Ag1 B1 Se2 [I$\bar{4}$2d, tetragonal] / HSE06 / harmonic mean of the directional hole effective masses: 0.366 m_0
Nb3Rh [Pm-3n], +0.75% biaxial strain in the (001) plane / PBEsol / density of states within about 0.2 eV of the Fermi energy: 0.789 states/eV per atom / E(ε) − E(0): 2.566 meV/atom / mean in-plane stress σ$_∥$ (positive = tensile): 3.262 GPa
BaMgIn3 [I4mm] / MS-B86bl / heat of formation: -0.38 eV atom⁻¹
Cd$_3$Ir$_2$Ag intermetallic [P4/mmm, tetragonal] / r2SCAN / volume per atom: 17.1 Å^3/atom